DFT results

When the H-N pair ($\mathrm{H_{i}}$–$\mathrm{N_{i}}$) in monoclinic hafnium(IV) oxide (net spin 0 μB at charge +2 and 1 μB at charge +1, in a metastable form at charge +1) is calculated with DD-r2SCAN + one-dimensional multiphonon theory with HSE06 coupling (remark: one charge is never the lowest (negative U); from an extrapolated curve; near or past the s-wave limit, so it only shows fast capture; such values missed their lab check badly, and real capture can be far faster), the electron-capture cross section of the +2 charge state at 300 K, direct multiphonon process is 3.2e-13 cm². We ran RPBE//r2SCAN+rVV10 on the etch reaction Rh(s) + HCOOH(g) → Rh(HCOO)(g) + 0.5 H2(g) of bulk Rh (space group Fm-3m) (remark: only r2SCAN+rVV10 has a lab check's verdict) and found that its overall energy of reaction per atom etched is 4.05 eV. When a vacancy on the Ga sublattice ($\mathrm{V_{Ga}}$) in wurtzite gallium mononitride (space group P6$_3$mc) (charge 0, spin 3/2, about C3v symmetry, nucleus: N with 4 Ga at 1.94 to 1.96 Å, 3.03 Å from the atom with the most spin, mean of 9 alike) is calculated with r2SCAN on HSE06 geometries (remark: in a test radical the isotropic part was over 25% off the all-electron value), the ¹⁴N Fermi contact hyperfine constant is 1.14 MHz and the ¹⁴N anisotropic hyperfine constant b (A∥ = a + 2b) is 0.70 MHz. When an F atom (bonded to Si of the surface; accepting an H bond from O) of reacted NF3 (split into N (on Si) and 3 × F (on Si)) on Si(100)-(2×1), with one OH and one H on each dimer, and every OH on the same side of the row (coverage 0.85 per nm²) is calculated with r2SCAN ΔSCF on r2SCAN+rVV10 geometries (remark: not checked against measurements; other products may be lower), the F 1s BE shift (reference: F attached to N in NF$_3$ vapor) is -5.37 eV, the F 1s XPS shift due to initial-state effects, relative to N-bound F in NF$_3$ vapor is -3.82 eV and the F 1s core-level shift minus its initial-state part, relative to F bonded to N in gas-phase NF$_3$ is -1.55 eV.